Simulation summary

Formula, Space group, Functional, Remark, Theoretical band gap [eV]
NdBO3, P-1, HSE06, 4f levels left out, 6.79
V2GdSmO8, I-4m2, HSE06, 4f levels left out, 4.48
NiMg2Na2H6, Pnma, HSE06, -, 2.60
Cu2AgSe3, Cc, HSE06, -, 0.00
MnLiCsCl6, P312, HSE06, -, 2.29
RuNiCsCl6, P312, HSE06, -, 2.12
SnCuPr, P6_3/mmc, HSE06, 4f levels left out, 0.00
Sr2CrCO3F5, P2_1/c, HSE06, -, 5.84
Nb2GaTe4, C2/m, r²SCAN+rVV10, -, 0.00
TlLaCr2O8, P4/nnc, r2SCAN, -, 2.77
TiNa3F8, Cmcm, HSE06, -, 4.38
VNb3S8, R-3m, HSE06, -, 0.00